Simulation summary

When cubic Ca<sub>2</sub>YAuO<sub>6</sub> (calcium yttrium gold oxide) in Fm-3m is calculated with DFT (PBEsol), the formation energy from the elements is -2.01 eV/atom.

We ran DFT (PBEsol) on Ag2CdGeS2Te2 in Fmm2 and found that its formation energy from the elements is -0.19 eV/atom.

We ran rVV10 on monoclinic ordered Mo<sub>0.5</sub>W<sub>0.5</sub>O<sub>2</sub>Cl<sub>2</sub> in Pm and found that its formation energy from the elements is -1.71 eV/atom.

When A15 V<sub>3</sub>Ir in Pm-3n is calculated with DFT (PBEsol), the formation energy from the elements is -0.50 eV/atom.

When orthorhombic Al<sub>3</sub>BP<sub>2</sub>As<sub>2</sub> in Pmm2 is calculated with DFT (r2SCAN), the formation energy from the elements is -0.41 eV/atom.

We ran DFT (PBEsol) on tetragonal TaCuGe (tantalum copper germanide) in P4/nmm and found that its formation energy from the elements is -0.25 eV/atom.

We ran DFT (LDA) on SrSnS2 in R-3m (remark: doubtful: it includes the strain energy of another functional's geometry) and found that its formation energy from the elements is -1.35 eV/atom.

When trigonal Co<sub>2</sub>Al<sub>2</sub>Si (cobalt aluminum silicide) in P-3m1 is calculated with r²SCAN-L, the formation energy from the elements is -0.49 eV/atom.

We ran DFT (LDA) on trigonal HfW<sub>3</sub>Se<sub>7</sub>Te in P3m1 (remark: doubtful: it includes the strain energy of another functional's geometry) and found that its formation energy from the elements is -0.61 eV/atom.

We ran r²SCAN+D3(BJ) on Sr2ScSbO6 in I4/m and found that its formation energy from the elements is -3.03 eV/atom.

We ran RPA@r²SCAN on tetragonal TiV<sub>3</sub>C<sub>2</sub>N<sub>2</sub> in I4/mmm and found that its formation energy from the elements is -0.92 eV/atom.

When Cu2MoBr6 in R-3 is calculated with TM (remark: doubtful: it includes the strain energy of another functional's geometry), the formation energy from the elements is -0.55 eV/atom.

We ran DFT (PBEsol) on tetragonal intermetallic Fe<sub>2</sub>CoPt<sub>2</sub>Ni in P4mm and found that its formation energy from the elements is -0.08 eV/atom.

When rhombohedral ordered In<sub>0.6</sub>Al<sub>0.4</sub>As<sub>0.2</sub>Sb<sub>0.8</sub> in R3m is calculated with DFT (LDA), the formation energy from the elements is -0.13 eV/atom.

We ran optPBE-vdW on monoclinic Cu<sub>2</sub>Sc<sub>2</sub>SO<sub>3</sub> in Cm and found that its formation energy from the elements is -2.23 eV/atom.

We ran DFT (PBEsol) on orthorhombic intermetallic MoAg<sub>3</sub> in Pmmm and found that its formation energy from the elements is 0.44 eV/atom.

When orthorhombic SrMgSi (strontium magnesium silicide) in Pnma is calculated with optPBE-vdW, the formation energy from the elements is -0.45 eV/atom.

When orthorhombic CoPtSi<sub>2</sub> (cobalt platinum silicide) in Pmc2<sub>1</sub> is calculated with DFT (r2SCAN), the formation energy from the elements is -0.59 eV/atom.

Measurements on CuO (monoclinic, C2/c) find a formation enthalpy of -157.3 kJ/mol. When CuO in P42/mmc is calculated with DFT (PBEsol), the formation energy from the elements is -0.62 eV/atom.

When tetragonal intermetallic Mg<sub>2</sub>ScPd<sub>3</sub> in P4/mmm is calculated with DFT (r2SCAN), the formation energy from the elements is -0.80 eV/atom.

When orthorhombic intermetallic YPdZn in Cmcm is calculated with DFT (PBEsol), the formation energy from the elements is -0.73 eV/atom.

We ran DFT (r2SCAN) on trigonal TiMo<sub>2</sub>RuN<sub>4</sub> (titanium molybdenum ruthenium nitride) in P-3m1 and found that its formation energy from the elements is -0.56 eV/atom.

We ran hybrid DFT (HSE06) on tetragonal intermetallic Ca<sub>2</sub>AgAl<sub>7</sub> in P4mm and found that its formation energy from the elements is -0.27 eV/atom.

When rhombohedral Ag<sub>3</sub>TeF in R3 is calculated with SevenNet-0 (machine-learned potential), the formation energy from the elements is -0.43 eV/atom.